Computed values

| Compound | Space group | Method | Result |
|---|---|---|---|
| Cs3AlBi2 | C2/m | G0W0@r²SCAN (with r²SCAN's spin-orbit coupling added) | computed G0W0+SOC direct band gap 1.20 eV; computed ΔE_g (direct minus fundamental, SOC-corrected G0W0) 0.05 eV |
| Cs2 F1 H2 O6 P2 Sc1 | P3̄m1 | G0W0@r²SCAN (with r²SCAN's spin-orbit coupling added) | computed G0W0+SOC direct band gap 8.54 eV; computed ΔE_g (direct minus fundamental, SOC-corrected G0W0) 0.00 eV |
| Ca2 Mg1 Te3 | P2/m | G0W0@r²SCAN (with r²SCAN's spin-orbit coupling added) | computed G0W0+SOC direct band gap 3.20 eV; computed ΔE_g (direct minus fundamental, SOC-corrected G0W0) 0.00 eV |
| As2 Cd2 Ge1 P2 Si1 | P1 | G0W0@r²SCAN (with r²SCAN's spin-orbit coupling added) | computed G0W0+SOC direct band gap 1.54 eV; computed ΔE_g (direct minus fundamental, SOC-corrected G0W0) 0.00 eV |
| Bi2 Cs2 Mo1 O12 V2 | Cc | G0W0@r²SCAN (with r²SCAN's spin-orbit coupling added) | computed G0W0+SOC direct band gap 4.73 eV; computed ΔE_g (direct minus fundamental, SOC-corrected G0W0) 0.02 eV |
| BeSiP2 | C222 | G0W0@r²SCAN | computed G0W0+SOC direct band gap 2.12 eV; computed ΔE_g (direct minus fundamental, SOC-corrected G0W0) 0.04 eV |
| As1 Ba1 Cs4 O12 Sb3 Sr3 | R3 | G0W0@r²SCAN (with r²SCAN's spin-orbit coupling added) | computed G0W0+SOC direct band gap 5.72 eV; computed ΔE_g (direct minus fundamental, SOC-corrected G0W0) 0.08 eV |
| Al4 Co2 O9 | P3̄c1 | G0W0@r²SCAN | computed G0W0+SOC direct band gap 3.06 eV |
| O6 Ra2 Ti1 Zr1 | Fm3̄m | G0W0@r²SCAN (with r²SCAN's spin-orbit coupling added) | computed G0W0+SOC direct band gap 4.03 eV; computed ΔE_g (direct minus fundamental, SOC-corrected G0W0) 0.00 eV |
| In1 P1 Rb1 | C2/m | G0W0@r²SCAN (with r²SCAN's spin-orbit coupling added) | computed G0W0+SOC direct band gap 1.65 eV; computed ΔE_g (direct minus fundamental, SOC-corrected G0W0) 0.33 eV |
| MgHgSeS | R3m | G0W0@r²SCAN (with r²SCAN's spin-orbit coupling added) | computed G0W0+SOC direct band gap 1.39 eV; computed ΔE_g (direct minus fundamental, SOC-corrected G0W0) 0.00 eV |
| Mo2SiS6 | P-3m1 | G0W0@r²SCAN (with r²SCAN's spin-orbit coupling added) | computed G0W0+SOC direct band gap 1.84 eV; computed ΔE_g (direct minus fundamental, SOC-corrected G0W0) 0.51 eV |
| Zn3BeS4 | P-43m | G0W0@r²SCAN (with r²SCAN's spin-orbit coupling added) | computed G0W0+SOC direct band gap 4.41 eV; computed ΔE_g (direct minus fundamental, SOC-corrected G0W0) 0.00 eV |
| HgCd2BeTe4 | Pmm2 | G0W0@r²SCAN (with r²SCAN's spin-orbit coupling added) | computed G0W0+SOC direct band gap 1.35 eV; computed ΔE_g (direct minus fundamental, SOC-corrected G0W0) 0.00 eV |
| Mg2AlVO6 | R3 | G0W0@r²SCAN | computed G0W0+SOC direct band gap 4.13 eV; computed ΔE_g (direct minus fundamental, SOC-corrected G0W0) 0.04 eV |
| Br7 I3 Li2 O8 W4 | P1̄ | G0W0@r²SCAN (with r²SCAN's spin-orbit coupling added) | computed G0W0+SOC direct band gap 1.47 eV; computed ΔE_g (direct minus fundamental, SOC-corrected G0W0) 0.22 eV |